Calculated properties

crystal, symmetry, functional, remark, result, expt.
AlGa3N4, Pm-3m, PBEsol, doubtful, mean electronic dielectric constant ε_∞ 7.278; mean long-wavelength refractive index 2.698, -
half-Heusler TiNiSi, -, PBE, doubtful, mean electronic dielectric constant ε_∞ 21.29; mean long-wavelength refractive index 4.614, -
tetragonal CsRbH2, "P4/mmm, no. 123", PBEsol, -, mean electronic dielectric constant ε_∞ 3.126, -
Mg2SiGeO6, R3, PBE, -, mean electronic dielectric constant ε_∞ 3.409; mean long-wavelength refractive index 1.846; n_e − n_o -0.082, -
rhombohedral KO3Br, "R3m, no. 160", r²SCAN, -, mean electronic dielectric constant ε_∞ 2.757; mean long-wavelength refractive index 1.661; n_e − n_o -0.133, "refractive index 1.599 (trigonal, at 589 nm, along c)"
orthorhombic YScAlInN4, "Pmm2, no. 25", PBEsol, -, mean electronic dielectric constant ε_∞ 8.514; mean long-wavelength refractive index 2.918, -
Al4P3As, Amm2, PBEsol, -, mean electronic dielectric constant ε_∞ 8.611; mean long-wavelength refractive index 2.934, -
CsH2PO4, P21/m, r2SCAN+D3(BJ), -, mean electronic dielectric constant ε_∞ 2.337; mean long-wavelength refractive index 1.529, "refractive index 1.508 (at 589 nm, least principal value, optical microscopy)"